Compound, Symmetry, System, Functional, Remark, Nearest-neighbor Se-Nb distance (charge state +2) [Å], off-centre displacement of the Se atom at charge +2 [Å], Nearest-neighbor Se-Nb distance (charge state 0) [Å], off-centre displacement of the Se atom at charge 0 [Å]
α-NbO2, I41/a, "Se on O's site, on the 16f site with 3 Nb neighbours at a mean 2.04 Å", HSE06, this charge state isn't settled, 2.40, 0.12, 2.41, 0.12